crystal; system; theory; remark; result
CH3CH2OH* dissociation to CH2CH2OH* and H* on the Ir(111) surface at a Cp precoverage of 1.9 nm⁻²; 1.61 nm² cell; harmonic transition-state theory on rev-vdW-DF2; "this method missed its lab check on clean surfaces' barriers; the layer has a lower arrangement that the search missed; any barrier to entering the layer is left out"; log₁₀ of the reaction probability per gas-surface collision at 300 °C, without blocking by the layer -5.3
gas-phase reaction Sr(Me-amd)2 + H2O → Sr(OH)(Me-amd) + HMe-amd; Me-amd: N,N'-dimethylacetamidinato; ωB97M-V//PBE0-D3(BJ); "not checked against measurements; the saddle lies below the separated products; the reactants first form a complex; the barrier from the reactants' complex may be much higher"; "Δ‡G (one step, 298 K, 1 bar, from separated reactants) -29 kJ/mol; Δ‡G (one step, 500 K, 1 bar, from separated reactants) -1 kJ/mol; Δ‡G (one step, 700 K, 1 bar, from separated reactants) 27 kJ/mol"
InMe3 adsorbed on AlN(0001), with three F for every four top Al atoms; coverage 1.00 per nm², reacted: split into InC2H6 (on Al and F) and CH3 (on Al), 1 In-C bond opened; r2SCAN+rVV10; "not checked against measurements; the slab has an unscreened polarization field; other products may be lower"; E_ads for reactive adsorption from the gas phase (negative if exothermic) -3.45 eV
amorphous ternary oxide containing indium and zinc in a mole ratio of 1 to 1; "O atom (bonded to 1 In and 2 Zn; 1.66 Å from the defect) at interstitial H (charge -1; as a hydroxyl; nearest metals Zn at 2.3 Å, In at 2.5 Å, Zn at 2.5 Å, Zn at 2.7 Å and In at 3.0 Å)"; LAK on r2SCAN geometries; "such values missed their lab check; a learned potential made the glass; it may ionize in a larger cell; metals trap two of the electrons, and in HSE06 such forms are almost never as stable as charge +1; includes a lasting rearrangement of the glass; the sign means little, as η is near 1"; ¹⁷O quadrupole coupling C_Q (eQV_zz/h) -4.13 MHz
low-cristobalite SiO2(101) carrying 4.9 single (Q³) SiOH groups per 100 Å²; "reaction Y-O-H* + Sn(NMe2)4 → Y-O-Sn(NMe2)3* + HNMe2 (next cycle's ligand exchange; following O-H* + YCp3 → O-Y(C5H5)2* + CpH and then O-Y(C5H5)2* + H2O → O-Y(C5H5)(OH)* + CpH and then O-Y(C5H5)(OH)* + H2O → O-Y(OH)2* + CpH; the grafted Y is bonded to three O and one OH of the surface), 1.63 nm² cell"; transition-state theory on rev-vdW-DF2//r2SCAN+rVV10; "r2SCAN+rVV10 missed its lab check on barriers; a barrierless path may exist; a surface group had already gained or lost an atom, unlike in the equation; the starting fragment isn't quite the equation's"; "log10(k_f/s⁻¹) at 100 °C starting from the adsorbed pre-reaction complex 10.6; log10(k_f/s⁻¹) at 200 °C starting from the adsorbed pre-reaction complex 11.1; log10(k_f/s⁻¹) at 300 °C starting from the adsorbed pre-reaction complex 11.5; log10(k_f/s⁻¹) at 400 °C starting from the adsorbed pre-reaction complex 11.7"
β-Si3N4(0001) (6.0 NH2/nm², 6.0 NH/nm²); "Hf atom (in a molecule with no bond to the surface; bonded to 4 N) of intact adsorbed Hf(NEtMe)4, coverage 0.67 per nm²"; PBEsol ΔSCF on r2SCAN+rVV10 geometries; "its lab check passed, but had no case like this; its calibration, in a metal, may not carry over; less sure for a transition metal in a compound"; Hf 4f7/2 binding energy (referenced to the vacuum level of the adsorbate-free surface, calibrated to one measured line) 19.36 eV
abstraction reaction Al(C2H5)3 + NH2 → Al(CH3CH)(C2H5)2 + NH3 in the gas phase; -; CCSD(T)//ωB97X-D3(BJ); -; H(products) − H(reactants) at 298 K -60.6 kJ/mol
Si(100)-(2×1) with the dangling bond of each dimer atom saturated by H; band of the symmetric C-H stretch of CH3 bonded to C (6 modes per cell) at the reacting site after the step Si-H* + Mo(NtBu)2(NMe2)2 → Si-Mo(NtBu)2(NMe2)* + HNMe2, 1.2 nm² cell; rev-vdW-DF2; "not checked against measurements; the product may have lower forms"; infrared intensity per cell for polarization perpendicular to the surface 37 km/mol
HfO2:Y (Pca2₁, 6.25% cation-site substitution, 1.56% of O sites vacant for charge balance); (111) film at -1% biaxial strain, one quasi-random Hf30Y2O63 cell, uniform polarization reversal with oxygen crossing the cation planes, through Pbcm; r²SCAN; not checked against measurements; "activation barrier for ferroelectric switching 170.7 meV per formula unit; energy difference between the reversed and initial states at fixed dopant positions 6.2 meV per formula unit; P_sp (half the switching charge along c) 67.7 μC/cm²"
HfO2; PKA on the Hf sublattice, monoclinic baddeleyite structure, axes a < b < c, β = 99°, bonded to 7 O, 192-atom cell at 0 K, kicked along [-0.66 0.46 -1], 10° from pointing at a bonded neighbour, on a line that passes 0.4 Å from the O atom 2.2 Å ahead; r2SCAN molecular dynamics; this method missed its lab check in oxides; "threshold displacement energy for any permanent damage 59.0 eV; displacement threshold T_d for generating any Frenkel pair 59.0 eV"
amorphous form of InGaZnO4; "O atom (bonded to 2 In, 1 Ga and 1 Zn; 3.18 Å from the defect) at an O vacancy (charge +2; the missing O was bonded to 2 In and 2 Ga; nearest metals In at 2.2 Å, Ga at 2.3 Å, Ga at 2.4 Å, In at 2.7 Å and Ga at 3.3 Å)"; r²SCAN; "such values missed their lab check; a learned potential made the glass"; "¹⁷O quadrupole coupling C_Q (eQV_zz/h) 2.17 MHz; electric field gradient asymmetry parameter 0.22"
amorphous In-Zn oxide (In:Zn = 1:3); "O atom (bonded to 4 Zn; 3.47 Å from the defect) at an O vacancy (charge +2; the missing O was bonded to 4 Zn; nearest metals Zn at 1.8 Å, Zn at 1.9 Å, Zn at 2.0 Å, Zn at 2.1 Å and Zn at 3.0 Å)"; LAK on r2SCAN geometries; "such values missed their lab check; a learned potential made the glass"; ¹⁷O quadrupole coupling C_Q (eQV_zz/h) 2.63 MHz
amorphous ternary oxide containing gallium and zinc in a mole ratio of 1 to 2; "O atom (bonded to 2 Ga and 1 Zn; 2.68 Å from the defect) at an O vacancy holding one H (charge -1; as H on metal; the missing O was bonded to 1 Ga and 3 Zn; nearest metals Ga at 1.7 Å, Zn at 1.9 Å, Zn at 2.1 Å, Zn at 2.3 Å and Ga at 3.5 Å)"; r²SCAN; "not checked against measurements; a learned potential made the glass; metals trap two of the electrons, and in HSE06 such forms are almost never as stable as charge +1; without the cell's charged background, about 0.2 eV higher per unit of positive charge; with the core hole its sign may differ"; "initial-state ΔBE(O 1s) vs. the O mean in the defect-free film -0.07 eV; initial-state ΔBE(O 1s) vs. the same atom without the defect -0.17 eV"
AlCl3* dissociation into AlCl2* and Cl* on Al-terminated Al3Ta(110) with 7.2 preadsorbed Br atoms per nm²; 1.4 nm² cell; rev-vdW-DF2; "this method missed its lab check on clean surfaces' barriers; the layer has a lower arrangement that the search missed; the surface itself rearranges; may include a further rebuilding of the surface; any barrier to entering the layer is left out"; transition-state energy relative to the gas-phase reactant -0.18 eV
oxygen vacancy near the a-SiO2/β-Ga2O3(-201) interface; 1.0 Å into the β-Ga2O3 from interface 1, at a site bonded to 3 Ga; HSE; one site in one model; "spin-only total magnetic moment of the supercell, charge state +1 1 Bohr magnetons; closest Ga–Ga distance across the vacancy at charge +1 2.77 Å; largest Hirshfeld-projected spin on any one atom, an Ga atom, charge state +1 0.36 Bohr magnetons"
Hf0.5Zr0.5O2:Na (6.25 cat%) in the monoclinic P21/c phase with compensating V_O on 4.69% of sites; stress-free, one quasi-random Hf15Zr15Na2O61 cell; DFT-LDA; -; "mean static dielectric constant at fixed strain 17.4; minimum principal value of the static relative permittivity tensor at fixed strain 14.8; middle eigenvalue of the static dielectric tensor at fixed strain 18.3; largest principal static dielectric constant at fixed strain 19.2"
N2H4(ads) → NH2NH(ads) + H(ads) on acetylacetonate-covered Ru(10-15) (1.8 ligands/nm²); 1.69 nm² cell, acac: acetylacetonate; r2SCAN+rVV10//rev-vdW-DF2; "the same calculation in rev-vdW-DF2 missed its lab check on clean surfaces' barriers; the clean surface's cell may differ in width"; E_TS(covered) − E_TS(clean), both relative to the gas phase -0.38 eV
F in an interstitial site at the N-terminated wurtzite-AlN(000-1)/NiAl(110) coincidence interface; one solute atom per 0.93 nm², matched at 8:11 surface cells, rotated by 12.4°, AlN strained by 3.7% and -2.7%; RPBE; "not checked against measurements; an idealized interface, with no sites tried inside the AlN"; minimum segregation energy over all sites, referenced to an interstitial site in bulk NiAl (negative = attractive) -3.51 eV
bixbyite In2O3 exposing an adsorbate-free (111) plane; "C atom (bonded to 3 H and Si; C-Si 1.85 Å) of intact adsorbed SiMe2(NMe2)2, coverage 0.56 per nm²"; HSE06 ΔSCF on r2SCAN+rVV10 geometries; not checked against measurements; C 1s binding energy shift relative to C bonded to 3 H and one Si in gas-phase SiMe2(NMe2)2 0.05 eV
cubic Sc2O3; complex formed by O-site F and a vacant Sc site, charge -2, on the Sc site with 6 O at 2.12 Å, atom: Sc with 5 O at 1.97 to 2.18 Å and 1 F at 2.24 Å, 2.2 Å from the defect; r²SCAN; -; "ground-state q_Bader(Sc) 2.06 e; change in Sc Bader charge relative to the perfect crystal -0.01 e"
grain-boundary diffusion of Si in the fcc Rh Σ5 (001) twist boundary; -; r²SCAN; this method missed its lab check; "activation energy for diffusion along [310] (including any defect formation energy) 1.73 eV; activation energy for diffusion along [-130] (including any defect formation energy) 1.73 eV; activation energy difference relative to bulk diffusion, along the easiest direction -1.12 eV; Q_gb − Q_v + E_seg (minimum over directions, E_seg < 0 for segregation) -1.68 eV"
bare Ta(110); "Cl atom (bonded to 3 Ta of the surface; one of 2 alike) of reacted SiH2Cl2 (split into SiH (on Ta), H (on Ta) and 2 × Cl (on Ta)), coverage 0.81 per nm²"; PBEsol ΔSCF on r2SCAN+rVV10 geometries; "its lab check passed, but had no case like this; other products may be lower"; Cl 2p3/2 binding energy (referenced to the Fermi level, calibrated to one measured line) 199.55 eV
hydroxylated wurtzite ZnO(0001), with 5.6 bridging OH per nm²; "N atom (in C5H13InNO; bonded to 3 C) of the adsorbed product of the step O-InMe(dmp)* + H2O → O-In(OH)(dmp)* + CH4 (earlier: InMe2(dmp) binds at O-H and loses Me as CH4; dmp = 3-dimethylaminopropyl), coverage 0.92 per nm²"; r2SCAN+rVV10; "the slab has an unscreened polarization field; the product may have lower forms"; "minimum N–C bond length 1.46 Å; longest N–C bond length 1.47 Å; height above the topmost non-hydrogen atom of the adsorbate-free surface 2.5 Å"
Sb in place of one Ti atom 0.4 Å below the Si/Ti-terminated TiSi(210) surface; axes b < c < a, Sb relaxes off the site; RPBE on rescaled rev-vdW-DF2 geometries; the same calculation in rev-vdW-DF2 missed its lab check on pure metals; "E_form(Sb_Ti) with respect to SbH3(g) − 3/2 H2(g) and solid Ti 0.98 eV; ΔE_seg (this site minus the equivalent site at 5.1 Å depth) -2.85 eV"